DFT results

HSE06 ΔSCF on r2SCAN+rVV10 geometries run on a-HfO2 functionalized with OH at 6.7 groups/nm², surface Hf atom (bonded to 6 O, and to F of the adsorbate; 3.1 Å below the adsorbate-free surface's top heavy atom) beside reacted ClF3 (split into ClF (with no bond to the surface) and 2 × F (on Hf)), adsorbed at a surface density of 0.84 × 10¹⁴ per cm² (remark: its lab check passed, but had no case like this; one small patch, and a learned potential made the glass; its calibration, in a metal, may not carry over; other products may be lower; less sure for a transition metal in a compound) finished: Hf 4f7/2 XPS binding energy referred to the vacuum level of the surface before adsorption and calibrated to a single measured peak = 20.78 eV